First-principles data

Q: What does r²SCAN+rVV10 give for BaAsSe2 (space group C2) (remark: has imaginary modes; without LO-TO splitting)?
A: The highest Γ-point phonon frequency is 256 cm⁻¹.

Q: What does r²SCAN+U give for alpha-CoV2O6 (space group C2/m, #12) (remark: without LO-TO splitting)?
A: The highest Γ-point phonon frequency is 932 cm⁻¹.